Calculated properties

When the substitutional-interstitial Cl-O pair (Cl on the Cu site) in copper (Fm-3m) (108-site supercell, pair distance 2.57 Å, no shared host neighbors, O coordinated to 5 Cu) is calculated with r²SCAN (remark: not checked against measurements), the E_b (positive if bound) is 0.532 eV.
We ran RPBE on r2SCAN+rVV10 geometries on one V atom on free-standing monolayer 1H-MoS2 with O substituting both S atoms of one column (remark: the same calculation in r2SCAN+rVV10 missed its lab check; a lower state that displaces an atom of the sheet isn't counted) and found that its binding strength at the deepest site, measured from the isolated atom (positive if bound) is 2.19 eV and its energy of the lowest-energy site referenced to the adatom on the pristine sheet is -0.17 eV.
When Cu adatom on porous free-standing graphene lacking one six-atom ring, with 6 in-plane N atoms taking the place of the rim atoms is calculated with r2SCAN+rVV10 (remark: this method missed its lab check), the binding strength at the deepest site, measured from the isolated atom (positive if bound) is 3.68 eV, the adsorption energy at the most stable site relative to bulk Cu, negative if more stable than the bulk is 0.46 eV and the energy of the lowest-energy site referenced to the adatom on the pristine sheet is -3.05 eV.
When 1T-PtS2 monolayer, free-standing, with adjacent upper-face and lower-face S vacancies at minimum separation and one Ta atom is calculated with HSE06+rVV10 on r2SCAN+rVV10 geometries (remark: the same calculation in r2SCAN+rVV10 missed its lab check; the empty opening is metastable; a lower state that displaces an atom of the sheet isn't counted), the binding strength at the deepest site, measured from the isolated atom (positive if bound) is 8.56 eV.
When Ti adatom on free-standing graphene with a divacancy having 4 edge C atoms substituted by N is calculated with r2SCAN+rVV10 (remark: this method missed its lab check), the binding strength at the deepest site, measured from the isolated atom (positive if bound) is 8.24 eV, the transition-state energy relative to the isolated atom, for passage through the sheet is -7.89 eV, the adsorption energy at the most stable site relative to bulk Ti, negative if more stable than the bulk is -3.37 eV, the energy change on moving one Ti atom from the bulk to the transition state for crossing the sheet is -3.02 eV, the energy of the lowest-energy site referenced to the adatom on the pristine sheet is -6.74 eV and the ΔE_TS for passing through the sheet (ref. adatom on pristine sheet) is -6.39 eV.
When the defect pair of titanium and off-center fluorine, each replacing one aluminum atom, in aluminium (Fm-3m) (separated by 4.19 Å, their lattice sites by 2.82 Å, no host atom adjacent to both, 3 Al around F, 108-site supercell) is calculated with RPBE on rescaled r2SCAN geometries (remark: the same calculation in r2SCAN missed its lab check on indium's pairs in Cu and Ag; takes r2SCAN's k-mesh correction, which is too large for this functional; may include binding to the vacancy beside F; the interaction reaches far, so further shells and periodic images may matter), the E_b (positive if bound) is -0.146 eV.
We ran HSE06+rVV10 on r2SCAN+rVV10 geometries on Pb adatom on free-standing single-layer 1H-MoS2 with a 21.8° tilt boundary of 5- and 7-fold rings containing S-S bonds (remark: the same calculation in r2SCAN+rVV10 missed its lab check) and found that its binding strength at the deepest site, measured from the isolated atom (positive if bound) is 2.70 eV, its transition-state energy relative to the isolated atom, for passage through the sheet is -0.11 eV, its energy of the lowest-energy site referenced to the adatom on the pristine sheet is -1.60 eV and its ΔE_TS for passing through the sheet (ref. adatom on pristine sheet) is 0.99 eV.
When an isolated Ir atom on suspended defect-free single-layer 2H-MoS2, strained 6% biaxially in tension is calculated with HSE06+rVV10 on r2SCAN+rVV10 geometries (remark: the same calculation in r2SCAN+rVV10 missed its lab check), the binding strength at the deepest site, measured from the isolated atom (positive if bound) is 5.74 eV and the transition-state energy relative to the isolated atom, for passage through the sheet is -4.06 eV.